## MnVAs2 (manganese vanadium arsenide) [P-3m1]
PBEsol results
lattice constant a: 3.454 Å
lattice constant c: 5.781 Å
density: 7.111 g/cm³
mean distance to the nearest neighbour: 2.448 Å

## ScAlN2 (scandium aluminum nitride) [R-3m], +2% equibiaxial strain in (0001), other strain components zero
PBE results
electron effective mass: 0.37 m_e